According to r²SCAN+rVV10, Ca1 Li1 Pa1 S4 [No. 74] has a modulus of the calcium nuclear quadrupole coupling e²Qq/h of 1.21 MHz, a highest Ca NQR frequency of 0.258 MHz, a protactinium electric field gradient (V_zz) of 22.2 ×10²¹ V/m² and a quadrupole asymmetry parameter for protactinium of 0.54.
According to r2SCAN, the 119Sn Mössbauer spectrum of BaSnGeO5 [C2/c] has a δ_IS (Sn, rel. to CaSnO3 or SnO2) of 0.10 mm/s, a quadrupole splitting (QS) at the Sn site of 1.67 mm/s, a tin electric field gradient (V_zz) of -19.1 ×10²¹ V/m² and a quadrupole asymmetry parameter for tin of 0.57.
According to r2SCAN, Ca2 Ga4 Si1 Zn3 [No. 115] has a calcium electric field gradient (V_zz) of 1.10 ×10²¹ V/m², a quadrupole asymmetry parameter for calcium of 0.59, a modulus of the calcium nuclear quadrupole coupling e²Qq/h of 1.08 MHz, a highest Ca NQR frequency of 0.224 MHz, a silicon electric field gradient (V_zz) of -2.38 ×10²¹ V/m² and a quadrupole asymmetry parameter for silicon of 0.00.
According to r²SCAN+U, Np1 O6 Sc2 [No. 136] has a V/N of 12.8 Å³ per atom.
According to r²SCAN+rVV10, Br2 Cs3 I1 [No. 164] has an energy offset between the first and second valence bands of 0.00 eV.
According to r2SCAN, Au4 Ga3 La2 Sn1 [No. 115] has a computed energy gap of 0.00 eV.
At the r2SCAN level, Al2 Cr4 Se9 [No. 165] shows an aluminum electric field gradient (V_zz) of 0.196 ×10²¹ V/m², a quadrupole asymmetry parameter for aluminum of 0.00, a modulus of the aluminum nuclear quadrupole coupling e²Qq/h of 0.696 MHz and a highest Al NQR frequency of 0.209 MHz.
According to r²SCAN+rVV10, At1 In1 [No. 63] has an energy offset between the first and second valence bands of 0.53 eV.
According to r²SCAN+rVV10, Sb2 Y1 [No. 64] has a d_NN(Sb–Sb) of 2.83 Å and a d_NN(Y–Sb) of 3.08 Å.
According to r²SCAN+rVV10, Fr2Hg3Te2 [C2/m] has an average Fr Bader charge of 0.77 e, an average Hg Bader charge of -0.04 e and an average Te Bader charge of -0.70 e.
According to r2SCAN, As1 Ge1 Zr1 [No. 62] has a L* of 74, an a* of -1, a CIELAB yellow-blue coordinate b* of -5 and a CIELAB chroma of 5.
At the r2SCAN level, Al1 Cr8 Zr3 [No. 1] shows a magnetic moment per atom of 0.00 Bohr magnetons per atom.